Calculated properties

Within r2SCAN+rVV10, tetragonal PtNi2Al3 [P4/mmm, no. 123] is found to have a computed energy gap of 0.0 eV.